First-principles data

## orthorhombic Ca$_{11}$GaSb$_9$ (calcium gallium antimonide) (space group Iba2, no. 45)
r²SCAN+rVV10 results
mean Bader charge (Ca): 1.39 e
mean Bader charge (Ga): 0.07 e
mean Bader charge (Sb): -1.71 e

## HfZrS (space group P3m1)
r²SCAN results
mean Bader charge (Hf): 0.65 e
mean Bader charge (Zr): 0.88 e
mean Bader charge (S): -1.52 e

## hexagonal Ca$_2$AuZn$_2$P$_3$ (calcium gold zinc phosphide) (space group P6$_3$/mmc, no. 194)
r²SCAN results
mean Bader charge (Ca): 1.46 e
mean Bader charge (Au): -0.70 e
mean Bader charge (Zn): 0.63 e
mean Bader charge (P): -1.16 e

## orthorhombic Nb-Ir-Ga compound Nb$_4$Ir$_5$Ga (space group Pmmm, no. 47)
r²SCAN results
mean Bader charge (Nb): 1.28 e
mean Bader charge (Ir): -1.14 e
mean Bader charge (Ga): 0.57 e

## orthorhombic Sc-Zr compound Sc$_5$Zr (space group Amm2, no. 38)
r²SCAN results
mean Bader charge (Zr): -2.26 e

## orthorhombic Y-Pt-Zn compound Y$_6$Pt$_2$Zn (space group Immm, no. 71)
r²SCAN results
mean Bader charge (Y): 1.18 e
mean Bader charge (Pt): -2.44 e
mean Bader charge (Zn): -2.20 e

## CsAg7S4 (space group P4/n)
r²SCAN results
mean Bader charge (Cs): 0.82 e
mean Bader charge (Ag): 0.33 e
mean Bader charge (S): -0.79 e

## monoclinic CuScSnSe$_3$ (copper scandium tin selenide) (space group P2$_1$/m, no. 11)
r²SCAN results
mean Bader charge (Cu): 0.32 e
mean Bader charge (Sc): 1.78 e
mean Bader charge (Sn): 1.05 e
mean Bader charge (Se): -1.05 e

## tetragonal Sc-Ti-Ga compound ScTiGa$_2$ (space group P4/mmm, no. 123)
r²SCAN results
mean Bader charge (Sc): 1.25 e
mean Bader charge (Ti): 0.99 e
mean Bader charge (Ga): -1.12 e

## cubic Mg-Cu-Au compound Mg$_2$CuAu (space group Fm-3m, no. 225)
r²SCAN results
mean Bader charge (Mg): 1.59 e
mean Bader charge (Cu): -0.92 e
mean Bader charge (Au): -2.26 e

## tetragonal BaHfSe$_2$S (space group P4/mmm, no. 123)
r²SCAN+rVV10 results
mean Bader charge (Ba): 1.55 e
mean Bader charge (Hf): 2.17 e
mean Bader charge (Se): -1.23 e
mean Bader charge (S): -1.26 e

## orthorhombic C$_6$H$_4$INS$_2$ (space group P2$_1$2$_1$2$_1$, no. 19)
r²SCAN+rVV10 results
mean Bader charge (C): -0.08 e
mean Bader charge (H): 0.10 e
mean Bader charge (N): -1.39 e
mean Bader charge (S): 0.98 e
mean Bader charge (I): -0.50 e

## monoclinic Rb$_2$ThPuS$_4$ (rubidium thorium plutonium sulfide) (space group P2/m, no. 10)
r²SCAN+rVV10 results
mean Bader charge (Rb): 0.78 e
mean Bader charge (Th): 2.27 e
mean Bader charge (Pu): 1.63 e
mean Bader charge (S): -1.37 e

## rhombohedral Ca-Pt-Al compound Ca$_2$Pt$_3$Al (space group R-3m, no. 166)
r²SCAN results
mean Bader charge (Ca): 1.38 e
mean Bader charge (Pt): -1.50 e
mean Bader charge (Al): 1.75 e

## monoclinic Pd-Pt-Cu compound Pd$_5$Pt$_5$Cu$_2$ (space group C2/m, no. 12)
r²SCAN results
mean Bader charge (Pd): 0.05 e
mean Bader charge (Pt): -0.22 e
mean Bader charge (Cu): 0.42 e

## BaFeSn3 (space group I4mm)
r²SCAN results
mean Bader charge (Ba): 1.24 e
mean Bader charge (Fe): -0.06 e
mean Bader charge (Sn): -0.39 e

## monoclinic In$_2$CrGeSe$_6$ (space group C2/c, no. 15)
r²SCAN+rVV10 results
mean Bader charge (In): 1.14 e
mean Bader charge (Cr): 1.27 e
mean Bader charge (Ge): 0.90 e
mean Bader charge (Se): -0.74 e

## Ag3Sc3AlSe8 (space group R-3m)
r²SCAN results
mean Bader charge (Ag): 0.47 e
mean Bader charge (Sc): 1.79 e
mean Bader charge (Al): 2.22 e
mean Bader charge (Se): -1.13 e

## La2SnAs (space group Cmcm)
r²SCAN+rVV10 results
mean Bader charge (La): 1.49 e
mean Bader charge (Sn): -1.21 e
mean Bader charge (As): -1.77 e

## Sr2Zn3In6 (space group P-62m)
r²SCAN results
mean Bader charge (Sr): 1.39 e
mean Bader charge (Zn): -0.44 e
mean Bader charge (In): -0.24 e

## Ca2MgNi4P3 (space group P-4m2)
r²SCAN results
mean Bader charge (Ca): 1.37 e
mean Bader charge (Mg): 1.53 e
mean Bader charge (Ni): -0.33 e
mean Bader charge (P): -0.99 e

## monoclinic BaAgVTe$_3$ (barium silver vanadium telluride) (space group P2$_1$/m, no. 11)
r²SCAN+rVV10 results
mean Bader charge (Ag): 0.06 e
mean Bader charge (Ba): 1.38 e
mean Bader charge (V): 1.20 e
mean Bader charge (Te): -0.88 e

## Y5HfAs6 (space group C2/m)
r²SCAN results
mean Bader charge (Y): 1.80 e
mean Bader charge (Hf): 1.88 e
mean Bader charge (As): -1.81 e

## C14H13NO5 (space group P-1)
r²SCAN+rVV10 results
mean Bader charge (C): 0.43 e
mean Bader charge (H): 0.08 e
mean Bader charge (O): -1.17 e
mean Bader charge (N): -1.28 e

## orthorhombic Hf-Zr-Ni compound HfZrNi (space group Fmmm, no. 69)
r²SCAN results
mean Bader charge (Hf): 0.73 e
mean Bader charge (Zr): 0.78 e
mean Bader charge (Ni): -1.51 e

## triclinic Co-Ir compound Co$_{13}$Ir$_2$ (space group P-1, no. 2)
r²SCAN results
mean Bader charge (Co): 0.12 e
mean Bader charge (Ir): -0.76 e

## tetragonal MnCo$_2$NiN (manganese cobalt nickel nitride) (space group P4/mmm, no. 123)
r²SCAN results
mean Bader charge (Mn): 0.91 e
mean Bader charge (Co): 0.43 e
mean Bader charge (Ni): -0.30 e
mean Bader charge (N): -1.47 e

## orthorhombic Ag(AsF$_6$)F (space group Imma, no. 74)
r²SCAN results
mean Bader charge (Ag): 1.36 e
mean Bader charge (As): 3.26 e
mean Bader charge (F): -0.66 e

## La3YAl8 (space group R3m)
r²SCAN results
mean Bader charge (La): 1.07 e
mean Bader charge (Y): 1.43 e
mean Bader charge (Al): -0.58 e

## tetragonal Ba-Mg-Pt-Au compound Ba$_2$MgPtAu (space group P4/nmm, no. 129)
r²SCAN results
mean Bader charge (Ba): 1.23 e
mean Bader charge (Mg): 1.42 e
mean Bader charge (Pt): -1.51 e
mean Bader charge (Au): -2.36 e

## trigonal RbPbIrCl$_6$ (rubidium lead iridium chloride) (space group P-31c, no. 163)
r²SCAN+rVV10 results
mean Bader charge (Rb): 0.88 e
mean Bader charge (Pb): 1.33 e
mean Bader charge (Ir): 1.07 e
mean Bader charge (Cl): -0.55 e

## trigonal Sr-Mg-Rh-Ga compound SrMgRh$_2$Ga$_2$ (space group P-3m1, no. 164)
r²SCAN results
mean Bader charge (Sr): 1.39 e
mean Bader charge (Mg): 1.59 e
mean Bader charge (Rh): -1.35 e
mean Bader charge (Ga): -0.14 e